First-principles data

[HSE06] Y3Rh2AuIn3 in P31m, #157, In(Rh)^{0} defect, pure-element reservoirs, 27-atom supercell (remark: doubtful: it includes the strain energy of another functional's geometry): defect formation energy = 0.77 eV
[SevenNet-l3i5 (machine-learned potential)] In6AlP4As3 in Cm, #8, Al(As)^{0} defect (site 1 of 3), pure-element reservoirs, 42-atom supercell: defect formation energy = 1.74 eV